Simulation summary

bare NiSi(010), in the setting Pnma, whose b is the shortest axis, surface Ni atom (bonded to 4 Si, and to C and Co of the adsorbate; level with the adsorbate-free surface's top heavy atom) beside intact adsorbed CoCp(CO)2, coverage 0.89 per nm² | RPBE ΔSCF on r²SCAN+rVV10 geometries (remark: its lab check passed, but had no case like this; the thin slab distorts; the surface is metastable, as it has a lower form; partly dissociated, with a bond stretched by over 18%; its calibration, in a metal, may not carry over; a bond of the surface opens) | binding energy of the Ni 2p3/2 photoemission line (zero at the Fermi level, calibrated using one measured line): 853.47 eV